Calculated properties

Formula	Case	Theory	Remark	E_def,surf [eV]	E_def(adsorbate) [eV]	Interaction energy of adsorbate and substrate frozen in their adsorbed geometries [eV]	Nonlocal correlation contribution to the adsorption energy (dispersion) [eV]	Adsorption-induced change in zero-point energy [eV]	Highest harmonic wavenumber of the adsorbate [1/cm]
CF4 on the chlorinated monoclinic HfO2 (-111) surface (Cl: 2.3 terminal, 6.9 bridging per nm²)	undissociated, 0.76 molecules/nm²	r2SCAN+rVV10	-	0.00	0.00	-0.21	-0.16	0.01	1249
PH3 on α-cristobalite SiO2 (101) with 4.9 NH2 per square nanometre	undissociated, 0.61 molecules/nm²	r2SCAN+rVV10	the surface is metastable, as it has a lower form	0.01	0.00	-0.31	-0.15	0.04	2439